Computed values

TPSS predicts that tetragonal SnGeC₁₄ (P4̄m2) has a computed band-gap energy of 1.7 eV.